With r2SCAN+rVV10, we obtain for La4BiSbO10 (P21) (spin polarization neglected) a density of 7.19 g/cm³ and a cohesive energy of 6.16 eV/atom. Calculations on LiMn2RhPt2 (P4/mmm) with r2SCAN yield a net magnetic moment of 0.00 μB/atom. With r2SCAN+U, we obtain for NiTiMoO6 (P-31c) a volume of 10.2 Å³/atom. Calculations on Mg3Au2Al5 (C2/m) with r2SCAN yield a volume of 18.1 Å³/atom.